We ran vdW-DF3-opt2 on OsTeS (P2₁3, No. 198) and found that its magnetization M is 0.0 μ_B/atom.
We ran PBE0 on HfSrO₃ (P4mm, No. 99) and found that its heat of formation is -3.4 eV atom⁻¹. As measured, HfSrO3 (monoclinic) has a formation enthalpy of -1783.6 kJ/mol (298 K).
We ran r²SCAN on PdK₂As₂ (Cmcm, No. 63) and found that its ρ is 3.79 g/cm3, its E_hull (compound itself excluded from the hull) is 177 meV per atom, its atomization energy per atom is 2.76 eV atom⁻¹ and its Fermi-level density of states is 0.39 per eV per atom.
When ScMgCu₂Se₄ (I4̄2m, No. 121) is calculated with GGA-PBE, the heat of formation is -0.8 eV atom⁻¹.
We ran PBEsol+DMFT at 600 K, paramagnetic on Co2NbO6 (P-31m) (double counting: following, kelvin: 600) and found that its DMFT gap in the paramagnetic phase is 0.0 eV, its mass enhancement m*/m from DFT+DMFT is 1.6, its Sommerfeld coefficient γ per formula unit from DMFT is 43.4 mJ/(mol K²), its max. long-lived local moment m_z (DMFT, PM phase) is 0.4 μB and its maximum DMFT instantaneous local moment √⟨m_z²⟩ is 1.33 μB.
When Co₂LiS₂ (P4̄m2, No. 115) is calculated with r²SCAN, the mean atomic volume is 16 Å³/atom.
When BiTmO₃ (R3̄, No. 148) is calculated with r²SCAN, the ρ is 8.33 g/cm3 and the E_hull (compound itself excluded from the hull) is 86 meV per atom.
We ran r²SCAN+rVV10 on Na3Li7S5 (I4mm) and found that its mean atomic volume is 16 Å³/atom.